BiSnAg (R-3m, rhombohedral), (10-11) slab, 11.5 Å film / r2SCAN+SOC / D(E) averaged from about 0.2 eV below to about 0.2 eV above E_F: 0.393 states/eV per atom
NbCa5N4F2 (Amm2, orthorhombic), substitutional bismuth on the niobium site (Bi(Nb)), 1 in 4 / optPBE-vdW (remark: doubtful: the cells may differ in a second way, such as a distortion that only some of them made, so their differences needn't come from the stated change) / D(E) averaged from about 0.4 eV below to about 0.4 eV above E_F: 0.144 states/eV per atom
Pt2Fe3 (I4/mmm, tetragonal) / r2SCAN / a-axis length: 2.767 Å / lattice constant c: 17.77 Å / calculated density: 13.61 g/cm^3 / average distance from each atom to its closest neighbor: 2.609 Å / shortest interatomic contact: 2.530 Å
LaCsTe2 (R-3m, rhombohedral), (11-20) slab, 9.4 Å film / PBEsol / EA: 2.59 eV
TaHfK2O6 (Fm-3m, cubic), substitutional lanthanum on the potassium site (La(K)), 1 in 8 / r2SCAN / ΔE_sub: -8.73 eV
Ru5WSi4 (P4/mmm, tetragonal) / rev-vdW-DF2 (remark: doubtful) / D(E) averaged from about 0.4 eV below to about 0.4 eV above E_F: 0.307 states/eV per atom
Rh4ZrMg2Ge (P4/mmm, tetragonal) / r2SCAN / D(E) averaged from about 0.4 eV below to about 0.4 eV above E_F: 0.275 states/eV per atom
Ni5Fe4Y2La (C2, monoclinic) / MACE-MPA-0 (machine-learned potential) / v_t (polycrystal): 2.488 km/s / θ_D from elastic constants: 333.0 K
VNbI6 (P-31m, trigonal), neutral vanadium interstitial, 24-atom cell / r2SCAN+rVV10 / total spin moment per cell: 13 μB / maximum local spin moment: 2.827 μB
Sc6As2PSb3 (C2/m, monoclinic) / WC (remark: doubtful: it includes the strain energy of another functional's geometry) / ΔE_mix vs. R-3m Sc2AsSb and R-3m Sc2PSb: 1.882 meV atom⁻¹
half-Heusler RuZrSb, substitutional lead on the antimony site (Pb(Sb)), 1 in 8 / AM05 (remark: doubtful: it includes the strain energy of another functional's geometry) / ΔE_sub: 1.65 eV
FeMnAl2 (P4/mmm) / optB86b-vdW / D(E) averaged from about 0.4 eV below to about 0.4 eV above E_F: 0.845 states/eV per atom / spin polarization near E_F: -39.74 % / maximum local spin moment: 2.297 μB
Sr4SbP2 (I-42d, tetragonal), substitutional germanium on the antimony site (Ge(Sb)), 1 in 4 / r2SCAN / a-axis length: 9.541 Å / lattice constant c: 9.414 Å / average distance from the impurity site to the 8 nearest atoms: 3.369 Å / volume change per atom: -0.911 %
AgAu4Mn (P4/mmm, tetragonal), (101) slab, 6.3 Å film / vdW-DF-C09 (remark: not the ground state) / magnetization M: 0.73 μ_B/atom
Ca2S (R-3m, rhombohedral), neutral sulfur monovacancy (V(S)), 24-atom cell / PBEsol / D(E) averaged from about 0.4 eV below to about 0.4 eV above E_F: 0.593 states/eV per atom
CaCuBi (F-43m), (110) surface, 4.7 Å film / HSE06 / computed bandgap: 0.27 eV
CoFe2Mn2 (Fmmm, orthorhombic), (010) slab, 3.9 Å film / PBEsol / magnetization M: 1.19 μ_B/atom
Pb2Pd (I4/mcm, tetragonal), (100) slab, 13.8 Å film / MACE-MPA-0 (machine-learned potential) / surface formation energy: 0.50 J m-2
Zn4Cd2S5Se (Cm, monoclinic), neutral selenium antisite on the sulfur site (Se(S)) (site 4 of 5), 36-atom cell / HSE06 / computed widest band gap in the vicinity of the Fermi level: 2.312 eV / computed electronic gap between occupied and empty levels: 2.312 eV
NbW3 (Fm-3m), neutral W vacancy (next to 4 Nb and 4 W), 32-atom cell / HSE06 / D(E) averaged from about 0.4 eV below to about 0.4 eV above E_F: 0.429 states/eV per atom
SnPbRb2GeSe4 (Cm, monoclinic) / r2SCAN / heat of formation: -0.80 eV atom⁻¹
ZnNi8Si2 (Immm, orthorhombic) / MACE-MPA-0 (machine-learned potential) / heat of formation: -0.33 eV atom⁻¹
r-BN (R3m), neutral H interstitial, 64-atom cell / LDA / total spin moment per cell: 0.926 μB / maximum local spin moment: 0.028 μB
Pt (Fm-3m, cubic), (311) slab, 3.5 Å film / r2SCAN+SOC / work function: 5.33 eV [observed: Pt (Fm-3m): work function 5.36 eV (approximate value)]
KLa2TaO6 (R3), Ti substituting for Ta, 1 in 4 / r2SCAN+D3(BJ)-ATM / ΔE_sub: 2.61 eV
Zn2Hg3Cd3Se8 (Cmm2, orthorhombic), neutral selenium monovacancy (V(Se)) (next to 3 Hg and 1 Zn), 32-atom cell, from the pure elements / LDA (remark: doubtful: it includes the strain energy of another functional's geometry) / formation energy E_f: 2.24 eV
Ag2Cu7 (P-31m), neutral Cu vacancy (next to 6 Ag and 6 Cu), 27-atom cell, Ag-rich / r2SCAN / formation energy E_f: 0.67 eV
PtTa4 (I4/m, tetragonal), (100) slab, 10.6 Å film / EAM (force field) / surface formation energy: 2.15 J m-2
thortveitite-type In2Ge2O7 (C2/m, monoclinic), substitutional cobalt on the germanium site (Co(Ge)), 1 in 8 / GW (G0W0@r2SCAN) / computed widest band gap in the vicinity of the Fermi level: 3.345 eV / computed electronic gap between occupied and empty levels: 3.345 eV [observed: undoped In2Ge2O7 (C2/m): band gap 4.43 eV]
Fe3Ni4Ga (I4/mmm) / PBEsol / D(E) averaged from about 0.2 eV below to about 0.2 eV above E_F: 0.712 states/eV per atom / spin polarization near E_F: -40.20 % / Hill-averaged shear modulus G_H: 88.94 GPa / Young's modulus E in the Hill approximation: 232.6 GPa / elastic modulus C11: 260.0 GPa / elastic modulus C12: 171.1 GPa
V3NbTe8 (R-3m, rhombohedral), sheet, 2 layers / HSE06+D3(BJ) (remark: doubtful: the cells may differ in a second way, such as a distortion that only some of them made, so their differences needn't come from the stated change) / work function: 5.44 eV
Hf4SiP (P4/mcc, tetragonal), (101) slab, 10.1 Å film / rev-vdW-DF2 (remark: doubtful: it includes the strain energy of another functional's geometry) / surface formation energy: 2.33 J m-2